First-principles data

| Crystal | Space group | Case | Functional | Remark | Result |
|---|---|---|---|---|---|
| trigonal RbCrSe2O8 | P-3 | constrained to the RbCrS2O8 lattice | LDA+U | - | largest spin moment on one atom 2.801 μB |
| hexagonal Ir-Co compound IrCo5 | P-62m | shear strain of +2.4% between the [1-100] and [0001] directions | hybrid DFT (HSE06) | doubtful: the cell isn't fully relaxed | net moment 1.80 μB/atom |
| orthorhombic Rh-Sn compound RhSn2 | Cmce | - | TM | - | density of states within about 0.4 eV of the Fermi level 0.383 states/eV per atom |
| Mn3ZnGe2 | P6/mmm | - | DFT (r2SCAN) | - | density of states within about 0.2 eV of the Fermi level 0.400 states/eV per atom; spin polarisation near the Fermi level -4.26 %; largest spin moment on one atom 2.990 μB |
| orthorhombic SiN | Pnnm | - | WC | - | theoretical band gap 1.53 eV |
| Zr3TiS8 | R-3m | at 3 GPa | r²SCAN0 | - | theoretical band gap 1.79 eV |
| trigonal Ta3W2CN4 | P3m1 | constrained to the Ta3Zr2CN4 lattice | hybrid DFT (HSE06) | - | theoretical band gap 0.00 eV |
| Ti3Co3GeSi2 | P-6 | - | LAK | doubtful: it includes the strain energy of another functional's geometry | energy of formation -0.53 eV/atom |
| tetragonal magnesium silver tin selenide MgAg2SnSe4 | I-42m | (110) plane strained biaxially by +0.75% | PET-OMAD-S (machine-learned potential) | - | volume 26.9 Å³/atom |
| Ga2AlP3 | Cm | at 2 GPa | GLLB-SC | doubtful | mean electron mass 0.30 m_e |
| monoclinic Ge2H4O2SSe | Pc | - | MS-PBEl | - | mean electron mass 0.77 m_e |
| Au3Cu3P2S8 | P1 | - | hybrid DFT (HSE06) | - | density 5.635 g/cm³; mean distance to the nearest neighbour 2.152 Å; lattice constant a 6.176 Å; lattice constant b 6.358 Å; lattice constant c 8.267 Å; mean distance from the Au site to its 4 nearest neighbours 2.633 Å |
| cubic Ti-Ni-Al compound Ti6NiAl | Pm-3 | - | DFT (PBEsol) | - | bulk modulus 129 GPa |
| monoclinic Ti-W-Ni compound Ti2W3Ni | C2 | under 6 GPa pressure | hybrid DFT (HSE06) | - | volume 15.0 Å³/atom |
| orthorhombic Pt-Ni compound Pt5Ni3 | Cmmm | - | EAM (force field) | - | lowest optical phonon at the zone centre (negative if imaginary) 58.90 cm⁻¹ |
| tetragonal barium scandium hafnium oxide BaSc2HfO6 | P4/mmm | - | DFT (r2SCAN) | - | volume 12.9 Å³/atom |
| monoclinic Fe-Pt-Pd compound FePt2Pd6 | C2/m | shear strain of +1.5% between the [001] and [010] directions | PET-OMat-S (machine-learned potential) | - | energy relative to the unstrained cell 0.893 meV/atom; shear stress 1.268 GPa |
| hexagonal zirconium chromium aluminum carbide Zr2Cr2AlC3 | P6_3/mmc | constrained to the Ti2Cr2AlC3 lattice | EV93 | - | density of states within about 0.4 eV of the Fermi level 0.539 states/eV per atom |
| cubic copper sulfide CuS | F-43m | - | RPA@r²SCAN | - | energy relative to the C2/m structure 9.10 meV/atom |
| GaIn2B2P4N | Imm2 | - | PET-MAD-S 1.6 (machine-learned potential) | - | bulk modulus 103 GPa |
| monoclinic zinc cadmium sulfide ZnCdS4 | P2_1/c | - | DFT (r2SCAN) | - | theoretical smallest direct gap 2.074 eV |
| tetragonal Na2Zn2AsP | P-4m2 | - | SevenNet-l3i5 (machine-learned potential) | - | volume 20.4 Å³/atom |
| tetragonal Os-Fe-Ga compound Os4FeGa5 | P4/mmm | (110) plane strained biaxially by +1.6% | DFT (PBEsol) | - | density of states within about 0.2 eV of the Fermi level 0.879 states/eV per atom; spin polarisation near the Fermi level -17.61 %; largest spin moment on one atom 1.265 μB; mean in-plane stress, positive in tension 6.176 GPa |
| Ta3Mo5 | Imm2 | +2% biaxial strain in the (100) plane, other dimensions held | DFT (PBEsol) | doubtful: two programs disagree under PBEsol | energy relative to the unstrained cell 22.82 meV/atom |
| trigonal CsLiTeSe | P3m1 | - | rSCAN | - | hole mass (harmonic mean over directions) 1.175 m_e |
| Ge2Sn3C3 | Pm | +1.5% uniaxial strain along [100] | DFT-LDA | - | density of states within about 0.2 eV of the Fermi level 0.060 states/eV per atom |
| orthorhombic barium chromium oxide BaCr2O5 | Pmmn | - | hybrid DFT (HSE06) | - | theoretical smallest direct gap 2.865 eV; largest spin moment on one atom 1.632 μB |
| rhombohedral Pb3Ge2SSe4 | R3m | constrained to the Pb3Sn2SSe4 lattice | DFT (r2SCAN) | - | mean distance to the nearest neighbour 2.869 Å; mean distance from the Ge site to its 6 nearest neighbours 2.939 Å |
| monoclinic TaSn2S4Se2 | C2/m | - | DFT-LDA | doubtful: it includes the strain energy of another functional's geometry | energy of formation -0.56 eV/atom |
| orthorhombic Ti-Nb-Ru compound Ti2NbRu3 | Amm2 | constrained to the Ti2NbCo3 lattice | DFT (PBEsol) | - | theoretical band gap 0.00 eV |
| orthorhombic MgAsF5 | Immm | - | DFT (PBEsol) | doubtful | mean distance to the nearest neighbour 1.928 Å; mean distance from the As site to its 4 nearest neighbours 2.065 Å |
| cubic iron aluminum tin carbide Fe6AlSnC2 | Fm-3m | - | hybrid DFT (HSE06) | - | net moment 1.29 μB/atom |